According to r2SCAN with half a core hole, an O atom (neighbours Ga at 1.82 Å (which has 4 O), Ga at 1.83 Å (4 O), Zn at 2.11 Å (5 O); 2.65 Å from the defect) at an O vacancy (charge +2; the missing O was bonded to 3 Ga; nearest metals Ga at 2.3 Å, Ga at 2.3 Å, Ga at 2.6 Å, Ga at 2.8 Å and Ga at 3.5 Å) in amorphous ternary oxide containing gallium and zinc in a mole ratio of 5 to 1 (1 eV line broadening, absolute energy scale set by the measured peak of ZnO) (remark: not checked against measurements; a learned potential made the glass) has an O K-edge σ$_{abs}$ at peak 1 of 3 of 1.09 Mb, an oxygen K-edge photoabsorption cross section at peak 2 of 3 of 0.98 Mb and a σ$_{peak}$ (O K-edge XAS, peak 3 of 3) of 0.75 Mb.